When interstitial Be at the core of the 90° Shockley partial dislocation with Ga core atoms in GaSb (gallium antimonide) in F-43m (Burgers vector 1/6⟨112⟩, line along ⟨110⟩, glide plane (111), core structure: glide set, with the double-period reconstruction, one defect per 17.3 Å of line) is calculated with dielectric-dependent r2SCAN hybrid on r2SCAN geometries (remark: the same calculation in r2SCAN missed its lab check in Si; the core shifts or is rebuilt, so it depends on the defects' spacing; an electronic state is unsure), the defect–dislocation interaction energy at defect charge q = 0, with attraction counted as positive is 0.61 eV.
When B_i at the Si-terminated core of the 90° Shockley partial of a basal-plane dislocation in SiC (silicon carbide) in P6$_3$mc (4H polytype, Burgers vector 1/3⟨1-100⟩, line along ⟨11-20⟩, glide plane (0001), core structure: glide set, with the double-period reconstruction, one defect per 12.3 Å of line) is calculated with HSE06 on r2SCAN geometries (remark: the same calculation in r2SCAN missed its lab check in Si; the clean core has a lower form, which was corrected for; the core shifts or is rebuilt, so it depends on the defects' spacing), the defect–dislocation interaction energy at defect charge q = +1, with attraction counted as positive is 3.12 eV and the defect–dislocation interaction energy at defect charge q = -1, with attraction counted as positive is 4.02 eV.
We ran DFT (r2SCAN) on Ar_i at the 90° Shockley partial in Si (silicon) in Fd-3m (Burgers vector 1/6⟨112⟩, line along ⟨110⟩, glide plane (111), core structure: glide set, with the single-period reconstruction, one defect per 15.4 Å of line) (remark: this method missed its lab check; the clean core has a lower form, which was corrected for) and found that its segregation energy to the dislocation with E$_F$ at VBM + 0.08 eV, sign chosen so that positive means attraction is 2.91 eV and its segregation energy to the dislocation with E$_F$ at VBM + 0.59 eV, sign chosen so that positive means attraction is 3.04 eV.
When substitutional B on the Ga site at the As-core undissociated 60° dislocation in GaAs (gallium arsenide) in F-43m (Burgers vector 1/2⟨110⟩, line along ⟨110⟩, glide plane (111), core structure: glide set, with a 5/7 ring and a single period, one defect per 16.0 Å of line) is calculated with HSE06 on r2SCAN geometries (remark: the same calculation in r2SCAN missed its lab check in Si), the defect–dislocation interaction energy at defect charge q = 0, with attraction counted as positive is 0.65 eV.